At the DFT-r2SCAN level, the TbCo4B4(1 0 1) surface (P42/nmc) (outermost layer a half layer of Tb2B2, subsurface Co) shows a surface energy per unit area of 2.72 J/m2.
According to DFT-r2SCAN, the caesium lanthanum sulfate(1 0 -2) surface (P21/c) (outermost layer 2 O, subsurface O) has a surface energy per unit area of 0.27 J/m2.